[TaOF2(OH)2(H2O)]− in water, singlet state, distorted octahedral geometry / ωB97M-V/SMD//B3LYP-D4 with no outer waters / intrinsic atomic orbital partial charge on tantalum: 1.96 e / mean q_IAO per F ligand: -0.62 e / average intrinsic atomic orbital (IAO) charge per OH ligand: -0.50 e / sum of IAO atomic charges over the coordinated water molecule: 0.12 e / oxo ligand charge (IAO): -0.84 e / charge of the most positive hydrogen atom in the intrinsic atomic orbital basis: 0.431 e